Simulation summary

amorphous Ga-Zn-O with Ga:Zn = 1:2, O atom (neighbours Ga at 1.81 Å (which has 4 O), Zn at 1.90 Å (4 O), Zn at 1.95 Å (5 O)), defect-free, melt-quenched sample 2, broadened by 1 eV, energy scale aligned to the experimental peak of ZnO / r2SCAN with half a core hole (remark: such values missed their lab check; a learned potential made the glass) / oxygen K-edge photoabsorption onset (defined by σ reaching 0.25 Mb): 532.45 eV / center of gravity of the O K-edge absorption from 528 to 548 eV: 538.90 eV / X-ray absorption peak energy Ep (O K edge, 1st of 2 peaks): 535.8 eV / O K-edge photoabsorption peak location (no. 2 of 2): 537.2 eV
amorphous In-Ga-Zn-O (In:Ga:Zn = 1:1:4), O atom (neighbours Zn at 2.00 Å (which has 4 O), Zn at 2.09 Å (4 O), In at 2.11 Å (5 O), In at 2.20 Å (6 O)), defect-free, melt-quenched sample 6, broadened by 1 eV, energy scale aligned to the experimental peak of ZnO / LAK with a full core hole on r2SCAN geometries (remark: such values missed their lab check; a learned potential made the glass) / oxygen K-edge photoabsorption onset (defined by σ reaching 0.25 Mb): 531.81 eV / center of gravity of the O K-edge absorption from 528 to 548 eV: 538.33 eV / X-ray absorption peak energy Ep (O K edge, 1st of 3 peaks): 533.2 eV / O K-edge photoabsorption peak location (no. 2 of 3): 535.9 eV / hν at O K-edge XAS peak 3 of 3: 540.5 eV
amorphous In-Zn-O with In:Zn = 5:1, O atom (neighbours In at 2.09 Å (which has 5 O), In at 2.19 Å (5 O), In at 2.25 Å (6 O)), defect-free, melt-quenched sample 5, broadened by 1 eV, energy scale aligned to the experimental peak of ZnO / r2SCAN with a full core hole (remark: such values missed their lab check; a learned potential made the glass) / oxygen K-edge photoabsorption onset (defined by σ reaching 0.25 Mb): 531.01 eV / center of gravity of the O K-edge absorption from 528 to 548 eV: 537.80 eV / X-ray absorption peak energy Ep (O K edge, 1st of 4 peaks): 532.6 eV / O K-edge photoabsorption peak location (no. 2 of 4): 535.1 eV / hν at O K-edge XAS peak 3 of 4: 538.9 eV / O K-edge XAS peak position (4th of 4 peaks): 543.6 eV
InGaZnO4 (amorphous, quench rate = 270 K/ps), O atom (neighbours Zn at 1.93 Å (which has 3 O), Zn at 2.02 Å (4 O), In at 2.10 Å (5 O), In at 2.25 Å (6 O); 2.25 Å from the defect) at an O vacancy (charge +2; the missing O was bonded to 1 In and 3 Zn; nearest metals Zn at 1.9 Å, Zn at 2.1 Å, In at 2.6 Å, Zn at 2.9 Å and Ga at 3.3 Å), 1 eV smearing, energy calibration from the experimental ZnO peak position / r2SCAN with half a core hole (remark: such values missed their lab check; a learned potential made the glass; includes a lasting rearrangement of the glass) / oxygen K-edge photoabsorption onset (defined by σ reaching 0.25 Mb): 531.81 eV / center of gravity of the O K-edge absorption from 528 to 548 eV: 538.57 eV / X-ray absorption peak energy Ep (O K edge, 1st of 5 peaks): 533.4 eV / O K-edge photoabsorption peak location (no. 2 of 5): 535.3 eV / hν at O K-edge XAS peak 3 of 5: 537.5 eV / O K-edge XAS peak position (4th of 5 peaks): 540.0 eV
amorphous In-Ga oxide (In:Ga = 1:2), O atom (neighbours Ga at 1.85 Å (which has 5 O), Ga at 1.93 Å (5 O), In at 2.18 Å (5 O)), defect-free, quenched sample 1, 1 eV broadening, energy scale calibrated to ZnO's measured peak / r2SCAN with half a core hole (remark: such values missed their lab check; a learned potential made the glass) / oxygen K-edge photoabsorption onset (defined by σ reaching 0.25 Mb): 532.37 eV / center of gravity of the O K-edge absorption from 528 to 548 eV: 538.98 eV / X-ray absorption peak energy Ep (O K edge, 1st of 3 peaks): 535.6 eV / O K-edge photoabsorption peak location (no. 2 of 3): 539.9 eV / hν at O K-edge XAS peak 3 of 3: 545.5 eV
amorphous In-Zn-O with In:Zn = 1:5, O atom (neighbours Zn at 1.96 Å (which has 4 O), In at 2.13 Å (5 O), In at 2.20 Å (6 O), Zn at 2.23 Å (5 O)), defect-free, melt-quenched sample 5, broadened by 1 eV, energy scale aligned to the experimental peak of ZnO / r2SCAN with a full core hole (remark: such values missed their lab check; a learned potential made the glass) / oxygen K-edge photoabsorption onset (defined by σ reaching 0.25 Mb): 531.31 eV / center of gravity of the O K-edge absorption from 528 to 548 eV: 538.31 eV / X-ray absorption peak energy Ep (O K edge, 1st of 3 peaks): 532.6 eV / O K-edge photoabsorption peak location (no. 2 of 3): 540.5 eV / hν at O K-edge XAS peak 3 of 3: 547.4 eV
amorphous Ga-Zn-O with Ga:Zn = 5:1, O atom (neighbours Ga at 1.85 Å (which has 4 O), Ga at 1.86 Å (4 O), Ga at 2.04 Å (5 O)), defect-free, melt-quenched sample 7, broadened by 1 eV, energy scale aligned to the experimental peak of ZnO / r2SCAN with a full core hole (remark: such values missed their lab check; a learned potential made the glass) / oxygen K-edge photoabsorption onset (defined by σ reaching 0.25 Mb): 532.73 eV / center of gravity of the O K-edge absorption from 528 to 548 eV: 538.81 eV / X-ray absorption peak energy Ep (O K edge, 1st of 3 peaks): 534.4 eV / O K-edge photoabsorption peak location (no. 2 of 3): 538.0 eV / hν at O K-edge XAS peak 3 of 3: 545.0 eV
amorphous Ga-Zn-O with Ga:Zn = 2:1, O atom (neighbours Ga at 1.93 Å (which has 4 O), Ga at 2.01 Å (4 O), Zn at 2.10 Å (4 O), Zn at 2.12 Å (4 O); 2.54 Å from the defect) at an O vacancy (charge +2; the missing O was bonded to 2 Ga and 1 Zn; nearest metals Ga at 2.0 Å, Ga at 2.4 Å, Zn at 2.9 Å, Ga at 3.0 Å and Zn at 3.7 Å), 1 eV smearing, energy calibration from the experimental ZnO peak position / LAK with a full core hole on r2SCAN geometries (remark: such values missed their lab check; a learned potential made the glass; includes a lasting rearrangement of the glass) / oxygen K-edge photoabsorption onset (defined by σ reaching 0.25 Mb): 532.63 eV / center of gravity of the O K-edge absorption from 528 to 548 eV: 538.29 eV / X-ray absorption peak energy Ep (O K edge, 1st of 3 peaks): 533.7 eV / O K-edge photoabsorption peak location (no. 2 of 3): 537.1 eV / hν at O K-edge XAS peak 3 of 3: 543.5 eV